A F-on-O substitution (7-fold site) in Cs2RbTaO8 (I-42m, No. 121) (1 in 16) was studied in DFT-LDA (remark: doubtful), where its ΔE_sub equals -1.76 eV.
Within optB88-vdW, a Bi-on-Se substitution in Ge4SSeTe2 (Pm, No. 6) (1 in 4) (remark: doubtful: it includes the strain energy of another functional's geometry) is found to have a ΔE_sub of 1.37 eV.